Task: estimate the r2SCAN meta-GGA result for a (010) slab of Ti2SiGe [C2/m, #12] (7.3 Å thin film) (remark: doubtful: it includes the strain energy of another functional's geometry).
Answer: surface energy 1.72 J/m²

Task: estimate the rev-vdW-DF2 result for a 2D sheet of rucklidgeite (PbBi2Te4) [R-3m, #166] (2 layers thick).
Answer: average nearest-neighbor distance 3.147 Å, vertical height h between the lowest and highest atoms 25.48 Å and mean interlayer d-spacing 14.11 Å

Q: What does r2SCAN meta-GGA give for MgZnV2F10 [C2, #5]?
A: The cell volume per atom is 12.3 Å³/atom.

Task: estimate the DFT (PBEsol) result for a substitutional bromine impurity at the chlorine site (Br(Cl)) in vacancy-ordered double perovskite Cs2TiCl6 (substitution level 1/24).
Answer: lattice constant a 10.20 Å, mean separation between the doped site and its nearest neighbour (NN) 2.520 Å and volume change per atom 0.680 %